First-principles data

Formula	Symmetry	Method	Imaginary part of the interband dielectric function averaged over 800–2500 nm	Mean absorption cross section per unit volume of a small sphere in water at wavelengths from 700 to 1350 nm [μm² per μm³]	Mean absorption cross section per unit volume of a small sphere in water at wavelengths from 400 to 700 nm [μm² per μm³]
Nd3GeS2	Immm	r2SCAN	6.3	12.9	16.3
UNi2Si2	I4/mmm	r2SCAN	36.0	5.1	19.1